DFT results

BiScO3 (Cc) by MACE-MPA-0 (machine-learned potential) -> enthalpy of formation -2.52 eV/atom
Zn3MgS2Te2 (Amm2) by HISS -> electron band mass 0.21 m_e
CsNbCl6 (R-3), at 4 GPa by DFT-r2SCAN -> mean atomic volume 24.9 Å³/atom
RuGe (P6/mmm), with the lattice vectors of FeGe by r²SCAN-L -> magnetic moment per atom 0.24 Bohr magnetons per atom
Al3Ga5Sb2As6 (Amm2) by TPSS (remark: doubtful: it includes the strain energy of another functional's geometry) -> ΔE_mix vs. Amm2 Ga5Al3Sb8 and Amm2 Ga5Al3As8 14.95 meV/atom
AlFe3 (Fm-3m), (111)-plane biaxial strain: +1.2% by DFT-PBEsol (remark: without LO-TO splitting) -> highest-frequency Γ mode without LO–TO splitting 370 cm⁻¹
AgBSe2 (C2/m) by PET-OMat-S (machine-learned potential) -> modulus of rigidity (Hill average) 14.12 GPa, Young's modulus (Voigt–Reuss–Hill average) 37.96 GPa, maximum zone-centre vibrational frequency of the computational cell 887.9 cm⁻¹, Poisson's ratio (Voigt–Reuss–Hill average) 0.344, longitudinal wave speed cL in a polycrystal 3.309 km/s, vt (polycrystal) 1.613 km/s
CsP3 (I4/mcm) by DFT-r2SCAN -> minimum optical phonon frequency ω_min at the Γ point (imaginary modes negative) 18.07 cm⁻¹, ε∞ (isotropic average) 4.129, direction-averaged n(0) 2.032